Simulation summary

1. alpha-quartz O2Si, C_Si-V_O pair, charge +1, spin 1/2, about C1 symmetry, nucleus: O with 2 Si at 1.62 Å, 1.62 Å from the atom with the most spin, the higher in isotropic coupling's size of 2 such: r2SCAN on HSE06 geometries (remark: this charge is never the stable one; in a test radical the isotropic part was over 25% off the all-electron value) a_iso(¹⁷O) -98.3 MHz, uniaxial hyperfine constant b of the oxygen-17 nucleus (A∥ = a + 2b) -8.48 MHz
2. sapphire (Al2O3), Ge_Al-V_O pair, charge 0, spin 1/2, about C1 symmetry, nucleus: O with 3 Al at 1.81 to 1.92 Å, 2.31 Å from the atom with the most spin: r2SCAN on HSE06 geometries (remark: in a test radical the isotropic part was over 25% off the all-electron value) a_iso(¹⁷O) -35.8 MHz, uniaxial hyperfine constant b of the oxygen-17 nucleus (A∥ = a + 2b) -6.49 MHz
3. polar orthorhombic HfO2 (Pca2_1), V_O-V_O pair, charge +1, spin 1/2, on the O site with 3 Hf at a mean 2.10 Å and the O site with 4 Hf at a mean 2.18 Å, about C1 symmetry, nucleus: O with 3 Hf at 2.05 to 2.13 Å, 3.22 Å from the atom with the most spin: PBEsol on HSE06 geometries (remark: the electron may be partly the host's own) a_iso(¹⁷O) -4.76 MHz, uniaxial hyperfine constant b of the oxygen-17 nucleus (A∥ = a + 2b) -3.59 MHz, e²qQ/h for ¹⁷O 1.00 MHz, integrated spin magnetization in the atom's Voronoi volume 0.044 electrons